a slab of IrAl(110) (CsCl prototype) topped by a thin Ru layer that was melted and then quenched (layer loading 32 atoms per square nanometre, mean of 2 model structures, 101 Å² cell in plane) was studied in r2SCAN (remark: a learned potential made the layer), where its mean length of the Al–Ru bonds joining the added atoms to the substrate equals 2.77 Å and its mean length of the Ir–Ru bonds joining the added atoms to the substrate equals 2.90 Å.